Calculated properties

amorphous InGaZnO4 with a low mass density of 5.24 g cm⁻³, In atom (bonded to 5 O; 3.12 Å from the defect) at an O vacancy (charge +2; the missing O was bonded to 1 In, 1 Ga and 1 Zn; nearest metals In at 2.5 Å, Zn at 2.7 Å, Ga at 2.8 Å, Zn at 3.0 Å and In at 3.1 Å) by HSE06 on r2SCAN geometries (remark: such values missed their lab check, which had only other elements; a learned potential made the glass) → C_Q(¹¹⁵In) 183 MHz